DFT results

We ran r2SCAN on CuV2Se4 (Pm) and found that its average Bader volume of Cu is 14.6 Å3, its average Bader volume of V is 10.3 Å3 and its average Bader volume of Se is 26.5 Å3.

We ran r2SCAN+rVV10 on WMoSeS₃ (P3m1, trigonal) and found that its mean Bader effective charge Q_B of W is 1.30 e, its mean Bader effective charge Q_B of Mo is 1.32 e, its mean Bader effective charge Q_B of Se is -0.56 e and its mean Bader effective charge Q_B of S is -0.69 e.

We ran r2SCAN+rVV10 on C₉H₆N₆ (P-1, triclinic) and found that its C–H nearest-neighbor distance is 1.08 Å and its C–N nearest-neighbor distance is 1.30 Å.

When Tl₂AgICl₆ (C2/m, monoclinic) is calculated with r2SCAN+rVV10, the occupation n_6s per Tl atom is 2.0, the mean energy of the filled thallium 6s states measured from the valence band edge is -4.09 eV, the occupation n_6p per Tl atom is 0.7, the occupation n_4d per Ag atom is 9.7, the mean energy of the filled silver 4d states measured from the valence band edge is -2.94 eV and the occupation n_5p per I atom is 4.0.

We ran r2SCAN on BaP₃NO₁₁ (P2₁/c, monoclinic) and found that its magnitude of the N quadrupole coupling constant is 0.637 MHz and its maximum nitrogen nuclear quadrupole resonance (NQR) frequency is 0.533 MHz.

When Li₃Ni₂OsO₆ (C2/m, monoclinic) is calculated with r2SCAN+U, the electron effective mass m_e* along the a direction is 1.2 m_0 and the m_e* along b is 1.3 m_0.

We ran r2SCAN+U on Tl3UBr6 (P21/c) and found that its U magnetic moment is 2.78 μB.

We ran r2SCAN on Sc₃Mg₃Rh₂ (P-62m, hexagonal) and found that its DOS at E_F is 0.62 per eV per atom.

When Mg₈CuAu₂ (C2/m, monoclinic) is calculated with r2SCAN, the ħω_p (intraband, unscreened) is 6.28 eV, the smallest eigenvalue of the unscreened plasma frequency tensor is 5.42 eV, the lowest-energy plasmon is 10.45 eV, the localized surface plasmon resonance quality factor −ε_1/ε_2 at 633 nm is 1.4, the solar absorptance of an opaque sample is 21 % and the visible light transmittance of a 10 nm film is 24 %.

We ran r2SCAN on Ti₄GaSnN₂ (P-6m2, hexagonal) and found that its Ti–N nearest-neighbor distance is 2.09 Å, its Ti–Ga nearest-neighbor distance is 2.78 Å and its Ti–Sn nearest-neighbor distance is 2.92 Å.

We ran r2SCAN+rVV10 on C₁₄H₁₉ClO (P2₁/m, monoclinic) and found that its average electron effective mass is 4.70 m_0.

We ran r2SCAN on Ta₃Cu₃N (Fd-3m, cubic) and found that its calculated band gap with SOC is 0.00 eV.

When Ta₃Ru₂ (P4/mmm, tetragonal) is calculated with r2SCAN, the volume-normalised absorption cross-section of a small spherical particle in water over 400–700 nm is 10 μm²/μm³ and the volume-normalised absorption cross-section of a small spherical particle in water over 700–1350 nm is 4.5 μm²/μm³.

We ran r2SCAN on Ti₅Fe₄Pt (P4/mmm, tetragonal) and found that its wavelength of the dip in reflectivity is 500 nm and its reflectance at the dip minimum is 46 %.

When K₃Sc(PO₄)₂ (P-3, trigonal) is calculated with r2SCAN, the shear modulus of elasticity is 33.9 GPa, the modulus of elasticity is 86.8 GPa, the lateral contraction ratio ν is 0.28, the mass per unit volume is 2.99 g/cc, the B is 59.5 GPa and the A^U is 1.4.

We ran r2SCAN on Y₂RhIrAl (Imm2, orthorhombic) and found that its wavelength of the dip in reflectivity is 490 nm and its reflectance at the dip minimum is 43 %.

When ZrSn₂F₈ (C2/m, monoclinic) is calculated with r2SCAN+rVV10 (remark: elastically unstable), the mass per unit volume is 4.34 g/cc.

When RbAgCu₂Br₄ (I222, orthorhombic) is calculated with r2SCAN+SOC, the spin-splitting energy ΔE (VB) is 0.00 meV, the spin-splitting parameter α of the valence band is 0.06 eV Å and the spin splitting Δ_CB is 0.00 meV.

When C17H14BFN2O2 (P21) is calculated with r2SCAN+rVV10, the electron density-of-states effective mass is 13 m_0, the effective density of states for electrons at T = 300 K is 1.1e+21 cm^-3, the energy offset of the second conduction band from the first is 0.00 eV, the hole mass is 4.9 m_0, the hole density-of-states effective mass is 5.9 m_0 and the effective density of states for holes at T = 300 K is 3.6e+20 cm^-3.

When Y₅NiAu₄ (P4/mmm, tetragonal) is calculated with r2SCAN, the shear modulus of elasticity is 32.8 GPa, the modulus of elasticity is 88.0 GPa, the lateral contraction ratio ν is 0.34, the mass per unit volume is 9.62 g/cc, the B is 93.6 GPa and the A^U is 0.02.

When PtAg₄Au (C2/m, monoclinic) is calculated with r2SCAN, the C11 is 185 GPa, the C12 is 116 GPa, the C13 is 98.6 GPa, the C22 is 162 GPa, the C23 is 115 GPa and the C33 is 192 GPa.

We ran r2SCAN on RhZn₂Al (I4/mmm, tetragonal) and found that its interband imaginary permittivity ε″ at 0.5 eV is 7.0, its interband imaginary permittivity ε″ at 0.75 eV is 6.1, its interband imaginary permittivity ε″ at 1 eV is 9.1, its interband imaginary permittivity ε″ at 1.25 eV is 17, its interband imaginary permittivity ε″ at 1.5 eV is 14 and its interband imaginary permittivity ε″ at 2 eV is 13.

When Mg₃NiIr₂In₃ (P-62m, hexagonal) is calculated with r2SCAN (remark: metallic, and in good metals electrons carry most of the heat), the bulk modulus divided by modulus of rigidity is 2.47, the longitudinal elastic wave velocity (v_l) is 4.30 km s⁻¹, the transverse sound velocity is 2.20 km s⁻¹, the average sound velocity is 2.47 km s⁻¹, the Debye temperature (Θ_D) is 284 K and the lower limit of lattice thermal conductivity is 0.72 W/mK.

We ran r2SCAN on YZr₂In (P4/mmm, tetragonal) and found that its magnetic moment is 0.00 μ_B/atom.